Computed values

r2SCAN run on non-crystalline InGaZnO4, O atom (bonded to 2 In and 2 Ga; to 1 In and 2 Ga without the defect; 3.42 Å from the defect) at interstitial H (charge -1; as a hydroxyl; nearest metals Ga at 2.4 Å, In at 2.6 Å, Ga at 2.7 Å, Zn at 2.8 Å and In at 3.3 Å) (remark: such values missed their lab check; a learned potential made the glass; it may ionize in a larger cell; metals trap two of the electrons, and in HSE06 such forms are almost never as stable as charge +1) finished: nuclear quadrupole coupling constant C_Q of ¹⁷O = -3.92 MHz, quadrupolar asymmetry = 0.82